Calculated properties

According to G0W0@r²SCAN (with r²SCAN's spin-orbit coupling added), spinel In<sub>2</sub>O<sub>4</sub>Zn (Fd-3m, No. 227) has a calculated G₀W₀+SOC gap difference E<sub>g</sub>(direct) − E<sub>g</sub>(fundamental) of 0.04 eV.
According to r²SCAN+U, the (001) surface plane of NiO<sub>12</sub>P<sub>4</sub>Zn (C2/c, No. 15) has a surface formation energy of 0.91 J m-2.
According to r²SCAN+rVV10, pyrite-type Se<sub>2</sub>Zn (Pa-3, No. 205) has a BTE-calculated LTC along the a axis at 300 K using r2SCAN of 1.67 W/m-K, a κ<sub>L</sub> along b at 300 K (r2SCAN, phonon BTE) of 1.67 W/m-K, a κ<sub>L</sub> along c at 300 K (r2SCAN-BTE) of 1.67 W/m-K, a κ-weighted median phonon MFP (r2SCAN, BTE, 300 K) of 12.9 nm, a directionally averaged lattice thermal conductivity κ<sub>l</sub> at 300 K for a monoisotopic composition (Peierls–Boltzmann equation, r2SCAN) of 1.68 W/m-K and a fractional four-phonon contribution to the inverse lifetime of heat-carrying phonons at 300 K from Boltzmann transport theory at the r2SCAN level of 11.2 %.
According to r2SCAN, Mg3TcN4 (Pmn21) has a density of 3.70 g/cm³, an energy above the convex hull of competing phases of 4 meV/atom, a cohesion energy of 4.55 eV per atom and a DOS at the Fermi level of 0.30 per eV per atom.
According to HSE06, InSnTe (R-3m) has a calculated lowest direct bandgap of 0.35 eV.
At the r²SCAN+rVV10 level, orthorhombic N<sub>2</sub>SiZn (Pna2<sub>1</sub>, No. 33) shows a maximum M<sub>2</sub> (longitudinal acoustic mode) of 1.08 10⁻¹⁵ s³/kg, a maximum n⁷p²/(ρv) for Brillouin scattering of 11.0 10⁻⁹ m² s/kg, a pressure dependence of the mean index of refraction d⟨n⟩/dP of -1.71 10⁻³ per GPa and a largest stress-optical coefficient of 3.45 per TPa.
According to r2SCAN, Np2NiIr3 (R-3m) has a compression modulus of 188 GPa.
At the r2SCAN level, the (10-12) surface plane of C<sub>6</sub>N<sub>16</sub> (P6<sub>3</sub>/m, No. 176) shows a surface formation energy of 0.05 J m-2.
According to r²SCAN+rVV10, the (11-20) surface plane of As<sub>3</sub>S<sub>6</sub>Sc (R-3, No. 148) has an IP of 6.11 eV.
At the r2SCAN level, rock-salt YS (Fm-3m) shows a line resistivity at 8 nm linewidth and 300 K (square cross-section, r2SCAN with any spin-orbit coupling correction) of 32.3 uOhm cm, a r2SCAN Drude scattering time τ of electrons at 300 K, including any SOC correction of 4.4 fs, a Ziman resistivity ρ<sub>e</sub>-ph at T = 77 K (r²SCAN plus SOC correction, if any) of 4.20 uOhm cm, a Drude plasma frequency from r2SCAN, SOC-corrected where applicable of 6.89 eV, a d ln ρ<sub>e</sub>-ph/dT at T = 300 K (r2SCAN, SOC-corrected where applicable) of 0.356 % per K and a resistivity anisotropy ρ<sub>max</sub>/ρ<sub>min</sub> (r2SCAN, with any spin-orbit correction) of 1.00.
At the r²SCAN+U, quasi-harmonic to first order level, YMoO3 (Pnma) shows a r2SCAN+U mean linear CTE at 300 K of 7.7 ×10⁻⁶ K⁻¹, a r2SCAN+U Grüneisen parameter γ at 300 K of 1.55, a thermal pressure coefficient (∂P/∂T)_V at 300 K (r2SCAN+U) of 4.10 MPa/K, a r2SCAN+U a-axis linear CTE at 300 K of 0.4 ×10⁻⁶ K⁻¹, a b-axis thermal expansion coefficient at 300 K (r2SCAN+U) of 4.9 ×10⁻⁶ K⁻¹ and a c-axis thermal expansion coefficient at 300 K (r2SCAN+U) of 17.8 ×10⁻⁶ K⁻¹.
According to r2SCAN, GeNbRh (Pnma, No. 62) has a shear modulus μ of 99 GPa and a Young's modulus of elasticity of 258 GPa.
At the Boltzmann transport with scattering in proportion to the density of states (r²SCAN's bands fitted to HSE06's, with spin-orbit coupling) level, Ag<sub>2</sub>BeSiTe<sub>4</sub> (I-4, No. 82) (temperature: 600, bands: hse06, doping: 19) shows a S (n<sub>e</sub> = 10¹⁹ cm⁻³, T = 600 K, τ⁻¹ ∝ DOS) of -259 uV/K and a p-type Seebeck coefficient S (10¹⁹ cm⁻³, 600 K, DOS-proportional scattering) of 215 uV/K.
At the PBEsol level, Hg5Pb (Pmmn) (wavelength: 532, thickness: 10) shows a CIE b* of 0.0, a chroma √(a*² + b*²) of 1, a fraction of incident solar radiation absorbed by a flat surface of 23 %, a luminous transmittance in daylight (10 nm film) of 18 %, a width of the spectral range with hyperbolic behavior of 0.00 eV and a polarised reflectance contrast ΔR at 532 nm of 2 points.
According to r²SCAN+rVV10, Ce<sub>4</sub>O<sub>10</sub>Zr (R-3m, No. 166) has a density of 7.02 g/cm³, an energy above the convex hull of competing phases of 27 meV/atom and a cohesion energy of 7.21 eV per atom.
According to strained cells' levels (r²SCAN, without spin-orbit coupling), rutile-type O<sub>2</sub>Si has a CBM deformation potential E<sub>def</sub> of 17.6 eV.